First-principles data

hexagonal Al6Zn2Cu (P-62m)
functional: r2SCAN+rVV10
computed band gap Eg: 0.0 eV